I substituting for S (site 4 of 4) in V2TaMoS8 (space group P-6m2) (1 in 24) was studied in HSE06+D3(BJ), where its density of states within about 0.4 eV of the Fermi level equals 0.156 states/eV per atom, its spin polarisation near the Fermi level equals -7.74 %, its net spin moment of the cell equals 6.919 μB and its largest spin moment on one atom equals 1.148 μB.
Co₁₂Cu₃Pd (space group No. 187) was studied in r2SCAN, where its formation energy equals 0.05 eV per atom.
Ir substituting for Si in tantalum disilicide (space group No. 151) (1/18 substitution) was studied in SevenNet-l3i5 (machine-learned potential), where its substitution energy equals 0.51 eV.
Within PET-OMat-S+D3(BJ) (machine-learned potential), Cu substituting for Cd in CdZn₃S₂Se₂ (space group No. 8) (1/4 substitution) is found to have a substitution energy of 1.04 eV.
BaIr₄Si₄(001) (space group No. 87) (film 8.2 angstroms in thickness) was studied in r²SCAN+SOC (remark: doubtful: it includes the strain energy of another functional's geometry), where its surface energy equals 1.65 J/m².
Within r2SCAN, hexagonal Laves phase MgIr₂(10-10) (film 13.4 angstroms in thickness) is found to have a mean distance to the nearest neighbour of 2.654 Å, a distance between the film's outermost nuclei of 12.02 Å and a shortest distance between two atoms of 2.430 Å.
Within RS-DDH, a neutral Cl-site vacancy in Cs₂LuAgCl₆ (space group No. 225) (40-atom simulation cell) is found to have a calculated gap between filled and empty levels of 2.724 eV, a net spin moment of the cell of 1 μB and a largest spin moment on one atom of 0.347 μB.
Within PBEsol+SOC, ZrAu₂Ga(110) (space group No. 225) (film 9.3 angstroms in thickness) is found to have a density of states within about 0.2 eV of the Fermi level of 0.668 states/eV per atom.
TiCo₈ (space group No. 139) was studied in PET-OMat-S (machine-learned potential) (remark: without LO-TO splitting), where its highest zone-center phonon equals 251 cm⁻¹.
Within r2SCAN, TaZn₃(10-11) (space group No. 194) (film 9.4 angstroms in thickness) is found to have a surface energy of 2.27 J/m².
Hg substituting for Ga in Ti₃Ga₂O (space group No. 213) (1/8 substitution) was studied in r2SCAN, where its density of states within about 0.4 eV of the Fermi level equals 0.500 states/eV per atom.
Within LDA, neutral antisite S on the Se sublattice (site 3 of 4) in In₅Ga₃Se₄S₄ (space group No. 1) (32-atom simulation cell) is found to have a calculated widest gap near the Fermi level of 0.586 eV and a calculated gap between filled and empty levels of 0.586 eV.
Fe₂Co₅Ni₂Si(110) (space group No. 123) (film 3.5 angstroms in thickness) was studied in PBEsol+DMFT, where its largest lasting moment of a d shell in the paramagnet equals 2.555 μB and its largest instantaneous moment of a d shell equals 2.771 μB.
Within r2SCAN, Pb substituting for Al (13-fold site) in β-Mn₃Al₉Si (1/18 substitution) is found to have a largest spin moment on one atom of 2.143 μB.
A neutral Zr-on-Pd antisite (site 1 of 5) in ScZr3Pd12 (space group P4/mmm) (32-atom cell, from the pure elements) was studied in SevenNet-0 (machine-learned potential), where its formation energy equals 1.36 eV.
A (100)-oriented film of YRu₂GeSi (thickness ~8 Å, Fe replacing the outermost Ru atoms) was studied in SOGGA, where its work function equals 4.18 eV.
Within v2-sregTM, a substitutional Al impurity in fcc rhodium metal (1/27 substitution) is found to have a density of states within about 0.4 eV of the Fermi level of 1.341 states/eV per atom.
Within N12-SX, La₂FeZnO₆ (space group No. 148) (remark: doubtful: the run may have ended in a false, metastable or unconverged electronic or spin state) is found to have a largest spin moment on one atom of 1.750 μB.
Within vdW-DF-cx, Nb₃MoRu(110) (space group No. 63) (film 8.7 angstroms in thickness) is found to have a calculated band gap of 0.00 eV.
Within HSE06, Sb substituting for Ta in tantalum monoxide (space group No. 221) (1/12 substitution) (remark: doubtful: the average over energy may be far from the value at the Fermi level itself, and can even change the other way) is found to have a density of states within about 0.4 eV of the Fermi level of 0.192 states/eV per atom.
Within r2SCAN, GaSiO₃(11-20) (space group No. 162) (film 4.7 angstroms in thickness) (remark: doubtful: the cells may differ in a second way, such as a distortion that only some of them made, so their differences needn't come from the stated change) is found to have a calculated band gap of 3.86 eV.
A neutral Al-site vacancy (12-fold site) in CaMn₄Al₈ (space group No. 71) (26-atom simulation cell) was studied in PBEsol (remark: doubtful: it relaxed to a cell whose proportions differ from the given one's by over 8%), where its density of states within about 0.4 eV of the Fermi level equals 0.793 states/eV per atom, its spin polarisation near the Fermi level equals -2.21 %, its net spin moment of the cell equals 2.006 μB and its largest spin moment on one atom equals 1.584 μB.
N substituting for C (site 2 of 4) in Hf₅Ti₂C₇ (space group No. 12) (1/21 substitution) was studied in PBEsol, where its substitution energy equals -2.36 eV.
Ru substituting for Ir (site 1 of 2) in Sc₄Ir₃Ni (space group No. 139) (1/12 substitution) was studied in OFR2, where its density of states within about 0.4 eV of the Fermi level equals 0.423 states/eV per atom.